At the r2SCAN on r2SCAN+rVV10 geometries level, an Al atom (in CH4AlO; bonded to O and C, and to 2 O of the surface) of the adsorbed product of the step O-AlMe2* + H2O → O-AlMe(OH)* + CH4 (earlier: AlMe3 monomer binds at O-H and loses Me as CH4) on (0001)-oriented α-Al2O3 with its surface hydroxylated to 15.3 bridging OH per nm² (θ = 0.73 nm⁻²) (remark: the product may have lower forms) shows a ground-state QTAIM charge of Al of 2.43 e, a Q_Bader of Al (final state, incl. core-hole charge) of 2.75 e and a Bader electrons gained by the adsorbate upon core-hole creation (overestimates the charge transfer) of 0.28. At the DFT-r2SCAN level, the O–O complex (O_N–O_N) in 2H-aluminum nitride (in the q = -2 charge state) (remark: leaves out electrons in basins with no nucleus) shows a Bader charge on a single Al atom at 1.7 Å from the defect centre of 1.97 e, a Bader charge on a single Al atom at 2.0 Å from the defect centre of 2.45 e, a Bader charge on a single Al atom at 2.2 Å from the defect centre of 2.28 e, a Bader charge on a single Al atom at 2.4 Å from the defect centre of 2.42 e, a Bader charge on a single Al atom at 2.6 Å from the defect centre of 1.33 e and a Bader charge on a single N atom at 2.7 Å from the defect centre of -2.38 e.